Simulation summary

## TiOs2Si (space group #225)
SCAN results
volume: 13 Å³ per atom

## AgLiCdSiSe3S (space group #1)
PBEsol results
remark: doubtful
hole mass (harmonic mean over directions): 0.800 m_e

## TiTaNbC3 (space group #156), neutral C vacancy (site 3 of 6), 48-site supercell, all Δμ = 0 relative to the elemental phases
SevenNet-l3i5 (machine-learned potential) results
defect formation energy: 0.3 eV

## Zn2CdHg4STe6 (space group #8)
Stillinger-Weber (force field) results
bulk modulus: 49 GPa

## CaCo3V4O12 (space group #204), neutral vanadium vacancy, 40-site supercell, all Δμ = 0 relative to the elemental phases
LDA results
remark: doubtful: it includes the strain energy of another functional's geometry
defect formation energy: 6.1 eV

## ScGeNbO6 (space group P42nm), neutral Ge vacancy, 36-atom cell, from the pure elements
r2SCAN+D3(BJ)-ATM results
defect formation energy: 11.5 eV

## Ca2Au3Bi (space group P6/mmm), Mg substituting for Ca (next to 8 Au, 4 Bi and 2 Ca), 25% Mg
r2SCAN results
remark: doubtful
density of states within about 0.4 eV of the Fermi level: 0.298 states/eV per atom

## Pd2AgSb (space group #225)
LDA results
calculated band gap: 0.0 eV

## ScCuSnS3 (space group #36), (110) slab, 10.8 Å thick layer
TM results
electron affinity: 3.7 eV

## Zr4TaN4 (space group I4/m), (001) surface, 9.2 Å film
HISS results
remark: doubtful: it includes the strain energy of another functional's geometry
surface energy: 1.8 J/m²

## Ca2YCu9 (space group C2/m)
PBEsol results
density of states within about 0.4 eV of the Fermi level: 0.507 states/eV per atom

## La2FePdO6 (space group R-3), (11-20) surface, 8.5 Å film
HSE06 results
remark: not the ground state
largest spin moment on one atom: 3.559 μB